Calculated properties

rev-vdW-DF2 predicts that the reaction HCHO* → HCO* + H* on Mo(110) precovered with 10.7 F per nm² (1.12 nm² cell) (remark: this method missed its lab check on clean surfaces' barriers; the layer has a lower arrangement that the search missed; the layer rearranges into a higher form than its reference, and a lower one may exist) has an energy of the transition state less that on the clean surface, both relative to the gas of 0.36 eV.
RPBE//rev-vdW-DF2 predicts that N2H4* → NH2NH* + H*, Rh(111), 2.5 Me-amd nm⁻² precoverage (1.57 nm² cell, Me-amd: N,N'-dimethylacetamidinate) (remark: the clean surface's cell may differ in width) has an energy of the transition state less that on the clean surface, both relative to the gas of 0.54 eV.
rev-vdW-DF2 predicts that Ru(dmpd)2* → Ru(CH3C(CH)CHC(CH2)CH3)(dmpd)* + H* on Ru(10-15) with 5.9 CO nm⁻² preadsorbed (1.69 nm² cell, dmpd: 2,4-dimethylpentadienyl) (remark: this method missed its lab check on clean surfaces' barriers; it binds differently on the clean surface) has an energy of the transition state less that on the clean surface, both relative to the gas of 1.15 eV.
RPBE//rev-vdW-DF2 predicts that Si2Cl6* dissociation to 2 SiCl3* on the Si termination of NiSi2(111), precovered with 15.6 Ni per nm² (surface cell area 1.15 nm²) (remark: only an estimate, as no saddle converged; it binds differently on the clean surface; the clean surface's value is doubtful; further bonds break past the saddle; the top lies below the separated reactants or products) has an energy of the transition state less that on the clean surface, both relative to the gas of -1.52 eV.